| Formula | Symmetry | Functional | Remark | Result |
|---|---|---|---|---|
| Bi1 Mn1 O6 Sr2 | C2/m | DFT (r2SCAN) | - | crystallographic density Dx 6.740 g/cm^3; ⟨dNN⟩ 2.073 Å; lattice parameter a 9.841 Å; unit-cell parameter b 5.686 Å; unit-cell parameter c 5.769 Å; β (conventional cell) 125.2 degrees |
| Cd1 In7 Sn1 | Fmm2 | DFT (PBEsol) | - | crystallographic density Dx 7.654 g/cm^3; ⟨dNN⟩ 3.159 Å; lattice parameter a 4.425 Å; unit-cell parameter b 13.63 Å; unit-cell parameter c 14.88 Å; average bond length from In to its 12 closest atoms 3.290 Å |
| KSn2S4 | Cm | hybrid DFT (HSE06) | - | crystallographic density Dx 3.180 g/cm^3; ⟨dNN⟩ 2.508 Å; lattice parameter a 6.328 Å; unit-cell parameter b 18.41 Å; unit-cell parameter c 7.292 Å; β (conventional cell) 95.46 degrees |
| Ce2 O1 S3 | Pn3̄m | DFT (r2SCAN) | - | crystallographic density Dx 5.135 g/cm^3; ⟨dNN⟩ 2.741 Å; lattice parameter a 6.331 Å; average bond length from O to its 4 closest atoms 2.741 Å; average bond length from S to its 4 closest atoms 2.741 Å |
| ordered Y₃RhAl₀.₅In₂.₅Ge₂ | Amm2 | DFT (r2SCAN) | - | crystallographic density Dx 6.991 g/cm^3; ⟨dNN⟩ 2.801 Å; lattice parameter a 8.589 Å; unit-cell parameter b 12.56 Å; unit-cell parameter c 7.183 Å; average bond length from Al to its 6 closest atoms 2.764 Å |
| Ir6Rh6Ti3Al | Fmm2 | DFT (r2SCAN) | - | crystallographic density Dx 14.34 g/cm^3; ⟨dNN⟩ 2.677 Å; lattice parameter a 7.655 Å; unit-cell parameter b 7.674 Å; unit-cell parameter c 15.31 Å; average bond length from Al to its 12 closest atoms 2.704 Å |
| Ba3SrSe3Te | Immm | hybrid DFT (HSE06) | - | crystallographic density Dx 4.860 g/cm^3; ⟨dNN⟩ 3.247 Å; lattice parameter a 6.629 Å; unit-cell parameter b 6.690 Å; unit-cell parameter c 13.31 Å; average bond length from Ba to its 6 closest atoms 3.342 Å |
| Ni2Co3Ru5 | Amm2 | DFT (PBEsol) | - | crystallographic density Dx 11.19 g/cm^3; ⟨dNN⟩ 2.523 Å; lattice parameter a 3.621 Å; unit-cell parameter b 3.628 Å; unit-cell parameter c 18.06 Å; average bond length from Ru to its 12 closest atoms 2.570 Å |
| ordered Si₂.₅Ge₀.₅C₂ | Imm2 | DFT (r2SCAN) | - | crystallographic density Dx 3.637 g/cm^3; ⟨dNN⟩ 1.943 Å; lattice parameter a 3.159 Å; unit-cell parameter b 16.44 Å; unit-cell parameter c 4.592 Å; average bond length from Ge to its 2 closest atoms 2.271 Å |
| Ag4Ga4TeSSe6 | P1 | DFT (r2SCAN) | - | crystallographic density Dx 5.445 g/cm^3; ⟨dNN⟩ 2.408 Å; lattice parameter a 7.186 Å; unit-cell parameter b 7.247 Å; unit-cell parameter c 8.334 Å; average bond length from S to its 4 closest atoms 2.396 Å |
| Ti6SiC2F6 | P-31m | r2SCAN+D3(BJ) | - | crystallographic density Dx 4.180 g/cm^3; ⟨dNN⟩ 2.066 Å; lattice parameter a 5.504 Å; unit-cell parameter c 6.862 Å; average bond length from C to its 6 closest atoms 2.124 Å; average bond length from Si to its 6 closest atoms 2.370 Å |
| P2 Pd1 Pt3 Te6 | C2/m | DFT (r2SCAN) | - | crystallographic density Dx 8.890 g/cm^3; ⟨dNN⟩ 2.590 Å; lattice parameter a 13.78 Å; unit-cell parameter b 7.899 Å; unit-cell parameter c 5.214 Å; β (conventional cell) 90.31 degrees |
| Y6Cu4AgAu | I4/mmm | DFT (r2SCAN) | - | crystallographic density Dx 6.983 g/cm^3; ⟨dNN⟩ 3.015 Å; lattice parameter a 4.969 Å; unit-cell parameter c 21.04 Å; average bond length from Au to its 8 closest atoms 3.097 Å; average bond length from Ag to its 8 closest atoms 3.097 Å |
| Al2 Ga2 Pd2 Sc3 | Pm | DFT (r2SCAN) | - | crystallographic density Dx 5.676 g/cm^3; ⟨dNN⟩ 2.660 Å; unit-cell parameter b 4.023 Å; unit-cell parameter c 6.745 Å; β (conventional cell) 119.6 degrees; average bond length from Ga to its 4 closest atoms 2.653 Å |
| Ag5 Na7 O16 Sb4 | P2 | hybrid DFT (HSE06) | - | crystallographic density Dx 5.655 g/cm^3; ⟨dNN⟩ 2.103 Å; lattice parameter a 6.855 Å; unit-cell parameter b 7.020 Å; unit-cell parameter c 8.806 Å; β (conventional cell) 90.05 degrees |
| Mn2Al3Ga3 | C222 | DFT (r2SCAN) | - | crystallographic density Dx 5.628 g/cm^3; ⟨dNN⟩ 2.676 Å; lattice parameter a 5.392 Å; unit-cell parameter b 8.149 Å; unit-cell parameter c 5.372 Å; average bond length from Al to its 12 closest atoms 2.754 Å |
| Al2 As2 Ga3 In1 Sb4 | P1 | DFT (r2SCAN) | - | crystallographic density Dx 5.045 g/cm^3; ⟨dNN⟩ 2.544 Å; lattice parameter a 7.414 Å; unit-cell parameter b 7.418 Å; unit-cell parameter c 7.424 Å; average bond length from Ga to its 4 closest atoms 2.601 Å |
| TiZr2TaSe8 | P2/m | r2SCAN+D3(BJ) | - | crystallographic density Dx 6.092 g/cm^3; ⟨dNN⟩ 2.630 Å; lattice parameter a 6.329 Å; unit-cell parameter b 3.653 Å; unit-cell parameter c 12.30 Å; β (conventional cell) 90.05 degrees |
| ordered LiIn₂BiSe₁.₅S₀.₅ | C2 | DFT (r2SCAN) | - | crystallographic density Dx 5.466 g/cm^3; ⟨dNN⟩ 2.604 Å; lattice parameter a 6.265 Å; unit-cell parameter b 17.96 Å; unit-cell parameter c 6.265 Å; β (conventional cell) 90.29 degrees |
| Cr12 Fe1 Ru2 | I4/m | DFT (r2SCAN) | doubtful | crystallographic density Dx 8.349 g/cm^3; ⟨dNN⟩ 2.416 Å; lattice parameter a 6.400 Å; unit-cell parameter c 8.565 Å; average bond length from Ru to its 14 closest atoms 2.668 Å; average bond length from Fe to its 14 closest atoms 2.628 Å |
| Au1 C1 Co1 Y2 | Cmmm | DFT (r2SCAN) | - | crystallographic density Dx 8.206 g/cm^3; ⟨dNN⟩ 2.338 Å; average bond length from Au to its 8 closest atoms 3.083 Å |
| Al2 Ga1 In3 Sb6 | P31m | DFT (r2SCAN) | - | crystallographic density Dx 5.155 g/cm^3; ⟨dNN⟩ 2.713 Å; lattice parameter a 7.759 Å; unit-cell parameter c 7.405 Å; average bond length from Ga to its 4 closest atoms 2.699 Å; average bond length from Al to its 4 closest atoms 2.713 Å |
| Hf2 Pt1 S6 | C2/m | r2SCAN+D3(BJ) | - | crystallographic density Dx 6.504 g/cm^3; ⟨dNN⟩ 2.466 Å; lattice parameter a 13.35 Å; unit-cell parameter b 3.593 Å; unit-cell parameter c 8.252 Å; β (conventional cell) 106.2 degrees |
| Ag3 Au3 In4 Pd3 Sn2 | R3 | DFT (r2SCAN) | - | crystallographic density Dx 10.64 g/cm^3; ⟨dNN⟩ 2.736 Å; average bond length from Sn to its 6 closest atoms 2.908 Å; average bond length from In to its 6 closest atoms 2.775 Å |
| Ba2 La1 Ru6 Sb6 | Fmmm | DFT (r2SCAN) | - | crystallographic density Dx 8.298 g/cm^3; ⟨dNN⟩ 2.775 Å; lattice parameter a 6.342 Å; unit-cell parameter b 11.60 Å; unit-cell parameter c 19.05 Å; average bond length from Ba to its 16 closest atoms 3.625 Å |
| ordered Ba₀.₂₅Sr₀.₇₅O₂ | Immm | hybrid DFT (HSE06) | - | crystallographic density Dx 4.981 g/cm^3; ⟨dNN⟩ 1.848 Å; lattice parameter a 5.117 Å; unit-cell parameter b 6.748 Å; unit-cell parameter c 10.20 Å; average bond length from Ba to its 10 closest atoms 2.695 Å |
| Ir4 Ni1 Pd1 Si4 | C2/m | DFT (r2SCAN) | - | crystallographic density Dx 12.50 g/cm^3; ⟨dNN⟩ 2.389 Å; lattice parameter a 12.13 Å; unit-cell parameter b 4.006 Å; unit-cell parameter c 6.913 Å; β (conventional cell) 124.1 degrees |
| In3 La2 Mg3 Y1 Zn6 | F222 | DFT (r2SCAN) | - | crystallographic density Dx 5.923 g/cm^3; ⟨dNN⟩ 2.714 Å; lattice parameter a 6.197 Å; unit-cell parameter b 11.37 Å; unit-cell parameter c 18.72 Å; average bond length from La to its 16 closest atoms 3.473 Å |
| Au1 Ca8 Pd5 Zn2 | Fmm2 | DFT (r2SCAN) | - | crystallographic density Dx 5.037 g/cm^3; ⟨dNN⟩ 2.847 Å; lattice parameter a 8.141 Å; unit-cell parameter b 8.772 Å; unit-cell parameter c 21.80 Å; average bond length from Au to its 2 closest atoms 2.781 Å |
| Mo2 S8 Ta1 W1 | Imm2 | r2SCAN+D3(BJ) | - | crystallographic density Dx 6.176 g/cm^3; ⟨dNN⟩ 2.411 Å; lattice parameter a 3.211 Å; unit-cell parameter b 24.46 Å; unit-cell parameter c 5.568 Å; average bond length from Ta to its 6 closest atoms 2.438 Å |
| Ga2 Si1 Te1 | I4̄2d | DFT (r2SCAN) | - | crystallographic density Dx 4.749 g/cm^3; ⟨dNN⟩ 2.485 Å; lattice parameter a 5.908 Å; unit-cell parameter c 11.83 Å; average bond length from Si to its 4 closest atoms 2.400 Å |
| ordered CdSe₀.₅S₀.₅ | Cmmm | DFT (PBEsol) | - | crystallographic density Dx 5.002 g/cm^3; ⟨dNN⟩ 2.547 Å; lattice parameter a 10.10 Å; unit-cell parameter b 10.42 Å; unit-cell parameter c 4.238 Å; average bond length from Se to its 4 closest atoms 2.637 Å |